Ru(0001), with a full layer of H in fcc hollows versus amorphous SiO2 with 4.1 OH per nm², initial uptake of (cyclopentadienyl)tris(dimethylamido)hafnium with no inhibitor, precursor at 10 Pa
functional: transition-state theory on rev-vdW-DF2//r2SCAN+rVV10 (no better than guessing on published processes)
remark: this method missed its lab check on sticking probabilities; first steps on ideal surfaces, not a film's selectivity; one patch of a glass that a learned potential made; the slab has a lower form; this approach missed its lab check on selectivity; uptake on H-covered Ru is rough
log10 of the uptake rate on H-covered Ru over that on SiO2 (150 °C): -9.9
log10 of the uptake rate on H-covered Ru over that on SiO2 (250 °C): -9.1
log10 of the uptake rate on H-covered Ru over that on SiO2 (350 °C): -8.5